Simulation summary

formula  space group  system  method  remark  result
Al3GaN4  Pm-3m  S substituting for N (next to 6 Al), 1 in 16  GGA-PBEsol  doubtful  net μ_spin per cell 0.344 μ_B; largest local magnetic moment (spin contribution) 0.017 μ_B
CaSi2  P4_332  neutral Ca vacancy defect, cell size N_atoms = 24  GGA-PBE  doubtful  net μ_spin per cell 0.486 μ_B; largest local magnetic moment (spin contribution) 0.012 μ_B
SiS2-type BeBr2  -  neutral Br vacancy defect, cell size N_atoms = 30  PBE+D3(BJ)  -  net μ_spin per cell 1 μ_B; largest local magnetic moment (spin contribution) 0.172 μ_B
ScNaNCl  R3m  neutral N vacancy defect, cell size N_atoms = 52  r²SCAN  -  net μ_spin per cell 1 μ_B; largest local magnetic moment (spin contribution) 0.096 μ_B
GeSi2N4  Pm  substitutional C on the N site (site 2 of 8), 12.5% C-doped  LAK  doubtful  net μ_spin per cell 0.111 μ_B; largest local magnetic moment (spin contribution) 0.050 μ_B
CrNaSe2  R-3m  substitutional Pt on the Cr site, 14.3% Pt-doped  RPBE  -  net μ_spin per cell 19 μ_B; largest local magnetic moment (spin contribution) 3.378 μ_B
Li6SbAs  R-3m  neutral As vacancy defect, cell size N_atoms = 32  GGA-PBEsol  doubtful: the moment doesn't fit the electron count, so bands are partly filled on this k-mesh  net μ_spin per cell 0.836 μ_B; largest local magnetic moment (spin contribution) 0.012 μ_B
WMo3Se4Te4  P3m1  Sb substituting for Te (site 2 of 4), 1 in 12  DFT-LDA  doubtful  net μ_spin per cell 0.492 μ_B; largest local magnetic moment (spin contribution) 0.098 μ_B
Cd6S5Te  P3m1  substitutional Li on the Cd site (site 4 of 6), 16.7% Li-doped  GGA-PBEsol  doubtful  net μ_spin per cell 0.435 μ_B; largest local magnetic moment (spin contribution) 0.206 μ_B
Ge3Si3N8  Pm  neutral Si vacancy defect (site 3 of 3), cell size N_atoms = 28  rev-vdW-DF2  -  net μ_spin per cell 3.992 μ_B; largest local magnetic moment (spin contribution) 0.617 μ_B
Ge7Si5  P3m1  substitutional P on the Si site (site 4 of 5), 1 in every 15 substituted  GGA-PBE  doubtful  net μ_spin per cell 0.364 μ_B; largest local magnetic moment (spin contribution) 0.023 μ_B
β-NaFeO2-type MgSiN2  -  substitutional B on the Si site, 12.5% B-doped  GGA-PBEsol  -  net μ_spin per cell 0.978 μ_B; largest local magnetic moment (spin contribution) 0.172 μ_B
tetragonal scheelite VBiO4  -  substitutional Cl on the O site, 3.12% Cl-doped  r2SCAN+rVV10  -  net μ_spin per cell 1 μ_B
ferroelectric NaNO2  -  neutral Na vacancy defect, cell size N_atoms = 32  GGA-PBE  -  net μ_spin per cell 1 μ_B; largest local magnetic moment (spin contribution) 0.149 μ_B
SrLi4Se2I2  P4/mmm  neutral I vacancy defect (4-fold site), cell size N_atoms = 36  GGA-PBE  doubtful  net μ_spin per cell 0.000 μ_B; largest local magnetic moment (spin contribution) 0.000 μ_B
NiK2F4  I4/mmm  neutral K interstitial, cell size N_atoms = 28  revPBE  doubtful  net μ_spin per cell 0.065 μ_B; largest local magnetic moment (spin contribution) 1.416 μ_B
Al3InO6  R3  substitutional Cd on the Al site (site 2 of 3), 1 in every 12 substituted  DFT-LDA  doubtful: a missing or small moment may come from starting with too little spin, or none  net μ_spin per cell 0.000 μ_B; largest local magnetic moment (spin contribution) 0.000 μ_B
In3GaTe4  P3m1  Pb substituting for In (site 2 of 3), 1 in 12  PBE+D3(BJ)  doubtful: the moment doesn't fit the electron count, so bands are partly filled on this k-mesh  net μ_spin per cell 0.557 μ_B; largest local magnetic moment (spin contribution) 0.075 μ_B
GaIn3Se4  P3m1  neutral Ga-on-Se antisite defect (site 2 of 4), cell size N_atoms = 32  r2SCAN+D3(BJ)  doubtful: the moment doesn't fit the electron count, so bands are partly filled on this k-mesh  net μ_spin per cell 0.778 μ_B; largest local magnetic moment (spin contribution) 0.131 μ_B
AlInScN3  P-3m1  neutral Sc vacancy defect, cell size N_atoms = 48  r²SCAN  -  net μ_spin per cell 3 μ_B; largest local magnetic moment (spin contribution) 0.445 μ_B
Sr2ZrTiO6  I4/m  F substituting for O (4-fold site), 16.7% F  mBJ  -  net μ_spin per cell 1 μ_B; largest local magnetic moment (spin contribution) 0.750 μ_B
Al3GaIn2N6  P3m1  substitutional Si on the N site (site 6 of 6), 1 in every 18 substituted  r²SCAN  -  net μ_spin per cell 1 μ_B; largest local magnetic moment (spin contribution) 0.229 μ_B
GeSi5N8  Pm  substitutional Ga on the Si site (site 4 of 5), 10% Ga-doped  GGA-PBEsol  doubtful: the moment doesn't fit the electron count, so bands are partly filled on this k-mesh  net μ_spin per cell 0.667 μ_B; largest local magnetic moment (spin contribution) 0.127 μ_B
ZnMgO2  R-3m  substitutional N on the O site, 1 in every 14 substituted  WC  -  net μ_spin per cell 1 μ_B; largest local magnetic moment (spin contribution) 0.479 μ_B